Computed values

We ran hybrid DFT (HSE06) on ScInAl2N4 (Cm) and found that its ΔEf is -0.97 eV/atom.

When La4PdPtSi6 (C2, #5) is calculated with SCAN (remark: doubtful: it includes the strain energy of another functional's geometry), the ΔEf is -1.01 eV/atom.

When AlGaS4Sr (P4/nbm, #125) is calculated with r2SCAN+rVV10+SOC, the ΔEf is -1.59 eV/atom.

When GeNiZn (Pmmm, #47) is calculated with AM05 (remark: doubtful: it includes the strain energy of another functional's geometry), the ΔEf is -0.13 eV/atom.